First-principles data

compound & case & method & remark & gas permeation barrier, taken as the maximum insertion energy along the easiest path through the glass with respect to the free gas (median of 5 supercells) [eV] & activation energy for diffusion, from the most stable site to the top of the easiest path through the glass (median of 5 cells) [eV] \\
\hline
glassy As2Se3 & one CO2 molecule & PBE0-D3(BJ) on r²SCAN+rVV10 geometries & not checked against measurements; a learned potential made the glass; in some cells a lower path may be missing, or the top is approximate, as no saddle converged & 0.82 & 1.03 \\